{"compound": "AlIn₃P₂", "space_group": "Ibam", "method": "GGA-PBEsol", "enthalpy of formation [eV atom⁻¹]": -0.03}
{"compound": "GaSc₃O", "space_group": "Pmmm", "method": "HSE", "remark": "doubtful: it includes the strain energy of another functional's geometry", "enthalpy of formation [eV atom⁻¹]": -1.50}
{"compound": "NaICl₆", "space_group": "R3̄", "method": "r²SCAN", "enthalpy of formation [eV atom⁻¹]": -0.69}
{"compound": "ZrScO", "space_group": "P4/nmm", "method": "GGA-PBEsol", "enthalpy of formation [eV atom⁻¹]": -2.03}
{"compound": "IrAuTe₂", "space_group": "R3̄m", "method": "HSE", "remark": "doubtful: two programs disagree under PBEsol", "enthalpy of formation [eV atom⁻¹]": -0.34}
{"compound": "TiAg₃LiSe₂S₂", "space_group": "Cmm2", "method": "r2SCAN+D3(BJ)-ATM", "enthalpy of formation [eV atom⁻¹]": -0.76}
{"compound": "NiMnSi₄", "space_group": "P4/mmm", "method": "RPA@r2SCAN", "enthalpy of formation [eV atom⁻¹]": -0.17}
{"compound": "Cd₈S₅Te₃", "space_group": "P3m1", "method": "r²SCAN", "enthalpy of formation [eV atom⁻¹]": -0.69}